{"formula": "rhombohedral Tl2Hf(BO3)2", "sg": "R-3m", "xc": "r2SCAN+rVV10", "theoretical band gap [eV]": 3.97}
{"formula": "orthorhombic TlFeBr4", "sg": "Pnna", "xc": "DFT-HSE06", "theoretical band gap [eV]": 2.65}
{"formula": "tetragonal MgTi4Ir5", "sg": "P4/mmm", "xc": "DFT-r2SCAN", "theoretical band gap [eV]": 0.00}
{"formula": "monoclinic RbLiNd2Mo4O16", "sg": "C2/c", "xc": "DFT-HSE06", "remark": "4f levels left out", "theoretical band gap [eV]": 4.80}
{"formula": "monoclinic Cs2US2Cl4", "sg": "C2/m", "xc": "r2SCAN+rVV10", "theoretical band gap [eV]": 1.44}
{"formula": "VP2O7", "sg": "P21", "xc": "GW (G0W0 from r2SCAN)", "theoretical band gap [eV]": 2.04}
{"formula": "rhombohedral Zr2GaN", "sg": "R3m", "xc": "DFT-r2SCAN", "theoretical band gap [eV]": 0.00}
{"formula": "tetragonal La3Ag2Ga", "sg": "P4/mmm", "xc": "DFT-r2SCAN", "theoretical band gap [eV]": 0.00}
{"formula": "rhombohedral NiAl2GeO6", "sg": "R3", "xc": "r2SCAN+U", "theoretical band gap [eV]": 4.40}
{"formula": "monoclinic RbPaGeO5", "sg": "C2/c", "xc": "DFT-HSE06", "theoretical band gap [eV]": 5.22}
{"formula": "rhombohedral NaLiSr2Br6", "sg": "R3", "xc": "DFT-HSE06", "theoretical band gap [eV]": 5.74}
{"formula": "monoclinic Ba3Cu2Sb4", "sg": "C2/m", "xc": "DFT-HSE06", "theoretical band gap [eV]": 0.00}
{"formula": "Ba4Y2Cu6NiO15", "sg": "Cm", "xc": "DFT-HSE06", "theoretical band gap [eV]": 0.00}
{"formula": "rhombohedral Ba7Ru4O15Cl2", "sg": "R-3m", "xc": "DFT-HSE06", "theoretical band gap [eV]": 0.41}
{"formula": "hexagonal V4SiC2P", "sg": "P-6m2", "xc": "DFT-r2SCAN", "theoretical band gap [eV]": 0.00}
{"formula": "SrLaAgSe3", "sg": "P21/m", "xc": "DFT-HSE06", "theoretical band gap [eV]": 1.95}
{"formula": "triclinic BaVF6", "sg": "P-1", "xc": "DFT-HSE06", "theoretical band gap [eV]": 3.28}
{"formula": "trigonal PbPa2O6", "sg": "P-3m1", "xc": "DFT-HSE06", "theoretical band gap [eV]": 3.80}
{"formula": "Ba2NdRuO6", "sg": "C2/m", "xc": "DFT-HSE06", "remark": "4f levels left out", "theoretical band gap [eV]": 2.33}
{"formula": "monoclinic La4NiSe3", "sg": "P2/c", "xc": "DFT-HSE06", "theoretical band gap [eV]": 0.00}
{"formula": "orthorhombic Ag2BiAlS4", "sg": "Pmn2_1", "xc": "DFT-HSE06", "theoretical band gap [eV]": 1.98}
{"formula": "orthorhombic CePN3", "sg": "Cmcm", "xc": "DFT-HSE06", "theoretical band gap [eV]": 2.47}
{"formula": "CaTeO4", "sg": "P2/c", "xc": "DFT-HSE06", "theoretical band gap [eV]": 3.83}
{"formula": "orthorhombic Rb5Tl3O", "sg": "Cmcm", "xc": "DFT-HSE06", "theoretical band gap [eV]": 0.34}
{"formula": "monoclinic V3Ni5Sb5", "sg": "C2", "xc": "DFT-r2SCAN", "theoretical band gap [eV]": 0.47}
{"formula": "tetragonal ordered Sn0.8Ge0.2Se", "sg": "I4", "xc": "DFT-HSE06", "theoretical band gap [eV]": 0.52}
{"formula": "GdSeAt", "sg": "Pmmn", "xc": "DFT-HSE06", "theoretical band gap [eV]": 2.80}
{"formula": "Ag2CoF6", "sg": "P42/mnm", "xc": "DFT-HSE06", "theoretical band gap [eV]": 0.00}
{"formula": "rhombohedral TlAg2InBr6", "sg": "R3", "xc": "DFT-HSE06", "theoretical band gap [eV]": 2.67}
{"formula": "tetragonal Na5YW4O16", "sg": "I4_1/a", "xc": "DFT-HSE06", "theoretical band gap [eV]": 6.19}
{"formula": "GdTbAg2Te4", "sg": "Cmm2", "xc": "r2SCAN+rVV10", "remark": "4f levels left out", "theoretical band gap [eV]": 1.08}
{"formula": "orthorhombic Ca5PtAu2", "sg": "Pbam", "xc": "DFT-r2SCAN", "theoretical band gap [eV]": 0.00}